Q: What does r2SCAN ΔSCF on r2SCAN+rVV10 geometries give for a surface Ru atom (bonded to O and 9 Ru, and to Ni of the adsorbate; 1.1 Å below the adsorbate-free surface's top heavy atom; one of 3 alike) beside intact adsorbed NiCp2 on Ru(0001) with one hcp-bound O atom per four top-layer Ru atoms (2×2 periodicity) (coverage 0.99 × 10¹⁴ cm⁻²) (remark: its lab check passed, but had no case like this; partly dissociated, with a bond stretched by over 18%)?
A: The Ru 3d5/2 core-level binding energy (CLBE, Fermi-level reference, aligned to one measured peak) is 280.09 eV, the E$_{B}$(Ru 3d5/2) − E$_{B}$(substrate Ru 3d5/2) is 0.10 eV, the initial-state contribution to the Ru 3d5/2 core-level shift relative to the substrate peak is 0.12 eV and the relaxation contribution to the Ru 3d5/2 chemical shift with respect to the substrate peak is -0.02 eV.

Q: What does DD-r2SCAN give for a copper substitutional on silicon in zinc-blende SiGe (atomically ordered alloy, net magnetization 0 μB/cell (q = -1), 1 μB/cell (q = -2)) (remark: the spin is unsure; such values missed their lab check)?
A: The vertical emission energy for radiative electron capture at charge state -1 is 0.34 eV, the vertical electron photoionization energy of the defect in charge state -2 is 0.49 eV, the E$_{em}$ for hole capture at q = -2 (vertical, if radiative) is 0.61 eV and the E$_{opt}$ (vertical), hole photoionization to the valence band from charge -1 is 0.76 eV.

Task: estimate the optB88-vdW//rev-vdW-DF2 result for CH3CH(CH3)CH3 adsorbed on Al-terminated D023-ZrAl3(110) (remark: the same calculation in rev-vdW-DF2 missed its lab check on binding energies).
Answer: adsorption Gibbs free energy ΔG$_{ads}$(T, p) at T = 200 °C and p = 10 Pa, harmonic approximation 0.64 eV, adsorption Gibbs free energy ΔG$_{ads}$(T, p) at T = 300 °C and p = 10 Pa, harmonic approximation 0.86 eV and adsorption Gibbs free energy ΔG$_{ads}$(T, p) at T = 400 °C and p = 10 Pa, harmonic approximation 1.07 eV

Q: What does LAK on r2SCAN geometries give for an O atom (bonded to 1 Ga and 2 Zn; 2.77 Å from the defect) at an O vacancy holding one H (charge +1; as H on metal; the missing O was bonded to 1 Ga and 3 Zn; nearest metals Zn at 1.8 Å, Zn at 2.0 Å, Zn at 2.3 Å, Ga at 2.9 Å and Zn at 3.4 Å) in amorphous In-Ga-Zn oxide (In:Ga:Zn = 2:1:3) (remark: such values missed their lab check; a learned potential made the glass)?
A: The oxygen-17 quadrupolar coupling C_Q is 3.73 MHz.